RbCuMgSe$_{2}$ (I$\bar{4}$m2), temperature: 300, carriers: holes, doping: 19 by AMSET in r²SCAN with spin-orbit coupling → μ$_{h}$ (AMSET, 300 K) 3 cm2/V·s, AMSET thermopower at 300 K for 10¹⁹ cm⁻³ hole doping 511 uV/K, p-type PF_max (AMSET, 300 K) 37.9 μW/(cm K²)
LiSrIn$_{2}$ (P4/mmm) by r²SCAN+rVV10 → magnetic moment 0.00 μB/atom